[PBEsol+D3(BJ)] B2 neptunium monoselenide: Debye temperature Θ_D from the average sound velocity = 259.6 K
[PBEsol] hexagonal RbKNaAs in #186: Debye temperature Θ_D from the average sound velocity = 190.7 K
[PBEsol] orthorhombic BiSbTe in #62, at the lattice parameters of BiAsTe: Debye temperature Θ_D from the average sound velocity = 193.6 K
[r2SCAN] cubic TiV2Mn in #225, at the lattice parameters of TiV2Mo (remark: doubtful): Debye temperature Θ_D from the average sound velocity = 541.4 K
[PBEsol] orthorhombic Y2ScIrAl3Sn2 in #38: Debye temperature Θ_D from the average sound velocity = 371.9 K
[PBEsol] rhombohedral MgAl2PbO6 in #146: Debye temperature Θ_D from the average sound velocity = 612.5 K
[r2SCAN] tetragonal Mo2RhNi in #123: Debye temperature Θ_D from the average sound velocity = 481.9 K
[LDA] tetragonal FePtAl2 in #123: Debye temperature Θ_D from the average sound velocity = 445.4 K
[PBEsol] monoclinic Na2AuGaF6 in #12: Debye temperature Θ_D from the average sound velocity = 237.7 K
[MACE-MPA-0 (machine-learned potential)] tetragonal barium digermanide in #139: Debye temperature Θ_D from the average sound velocity = 170.4 K
[vdW-DF] BaAu2 in P6/mmm: Debye temperature Θ_D from the average sound velocity = 140.2 K
[PBEsol] orthorhombic Li2CdSiSe2Te2 in #42: Debye temperature Θ_D from the average sound velocity = 186.0 K
[PBEsol] orthorhombic NiAl2Cu3 in #47: Debye temperature Θ_D from the average sound velocity = 425.5 K
[r2SCAN] D022 TaPd3: Debye temperature Θ_D from the average sound velocity = 350.6 K
[r2SCAN] NiTi2S4 in C2/m: Debye temperature Θ_D from the average sound velocity = 483.9 K
[HSE03] orthorhombic WNi3 in #59: Debye temperature Θ_D from the average sound velocity = 423.9 K